Calculated properties

Task: estimate the HSE06+D3(BJ) result for ordered Hf$_{0.8}$Zr$_{0.2}$S$_{1.8}$Te$_{0.2}$ [P3m1].
Answer: average DOS within approximately ±0.4 eV of the Fermi level 0.150 states/eV per atom